Calculated properties

According to PBEsol, Cu2ZnSnSe2Te2 (P1) (P1 order with 50% unlike pairs) has a density of states within about 0.4 eV of the Fermi level of 0.332 states/eV per atom and an energy relative to the C2 order of 48.18 meV/atom.

According to PBEsol, Nb2VN3 (Cm) (-1.2% uniaxial strain along [100]) has a density of states within about 0.4 eV of the Fermi level of 0.304 states/eV per atom, an energy relative to the unstrained cell of 2.534 meV/atom and a uniaxial stress, positive in tension of -6.752 GPa.

At the r²SCAN level, monoclinic Rh2Pt4In7Sn (Pm) shows a density of states within about 0.4 eV of the Fermi level of 0.465 states/eV per atom.

According to r²SCAN, monoclinic Sr2YScCu4Zn4 (C2/m) (on the lattice of Sr2YScAu4Zn4) has a density of states within about 0.4 eV of the Fermi level of 0.727 states/eV per atom.

At the vdW-DF-C09 level, ZrTaMo2S8 (Pmm2) (+2% biaxial strain in the (010) plane, other dimensions held) shows a density of states within about 0.4 eV of the Fermi level of 0.543 states/eV per atom.

At the HISS level, monoclinic SrMnNiGa2 (C2) shows a density of states within about 0.4 eV of the Fermi level of 0.359 states/eV per atom, a spin polarisation near the Fermi level of 7.33 % and a largest spin moment on one atom of 4.085 μB.

At the r²SCAN level, monoclinic MnFe3N4 (Pc) shows a density of states within about 0.4 eV of the Fermi level of 0.686 states/eV per atom.

At the r²SCAN level, hexagonal FeGa2Al6 (P-62m) (spins up-up-down) shows a density of states within about 0.4 eV of the Fermi level of 0.286 states/eV per atom, a spin polarisation near the Fermi level of 0.53 % and a largest spin moment on one atom of 0.893 μB.